DFT results

[r²SCAN+rVV10] GeGaSbSe (space group P3m1): hole mass (harmonic mean over directions) = 0.235 m_e
[DFT (PBEsol)] Li2GeSe3 (space group Cc): hole mass (harmonic mean over directions) = 0.532 m_e, shear modulus (Hill average) = 11.04 GPa, Young's modulus (Hill average) = 29.41 GPa, Poisson's ratio (Hill average) = 0.331, longitudinal speed of sound in a polycrystal = 3.372 km/s